Simulation summary

We ran PBE on FeGaO$_{3}$ (R$\bar{3}$) and found that its lattice constant a is 5.087 Å, its lattice constant c is 13.74 Å, its density is 5.613 g/cm³ and its mean distance to the nearest neighbour is 1.952 Å. In experiments on FeGaO3 (phase not stated), the density is 5.53 g/cm³ (Ga(2-x)Fe(x)O3 with x about 1, orthorhombic). When NiCoFe$_{2}$ (P4/mmm) is calculated with PBEsol, the lattice constant a is 2.870 Å, the lattice constant c is 5.328 Å, the density is 8.678 g/cm³, the mean distance to the nearest neighbour is 2.426 Å, the shortest distance from Co to its first shell of neighbours is 2.424 Å and the longest distance from Co to its first shell of neighbours is 2.870 Å.